When the etch step (*O)SiF3 + HF(g) + H2O(g) → *OH + H2O(g) + SiF4(g) (HF breaking the last Si-O back bond, with H2O as the proton's relay; once the site has reacted with 1 HF) on amorphous SiO2 with 4.1 F per nm² (at the Si that starts bonded to F at 1.56, F at 1.57, F at 1.57 and O at 1.61 Å, whose 1.61 Å bond breaks, 1.45 nm² cell) is calculated with HSE06-D3(BJ)//r2SCAN+rVV10 (remark: r2SCAN+rVV10 missed its lab check on barriers; one patch of a glass that a learned potential made; one site of one small amorphous model; the saddle may be that of another motion; the surface is metastable, as it has a lower form), the barrier height ΔE‡ above the adsorbed pre-reaction complex is 0.56 eV, the transition-state energy relative to the separated reactants is -0.32 eV, the reverse activation energy relative to the adsorbed products is 0.80 eV and the effective barrier (largest energy rise from an earlier to a later state along the pathway, including desorption) is 0.95 eV.